Calculated properties

## Ba<sub>6</sub>Mg<sub>15</sub>Mn<sub>8</sub> [Fm-3m, no. 225]
PBE results
ΔH<sub>f</sub>: 0.16 eV per atom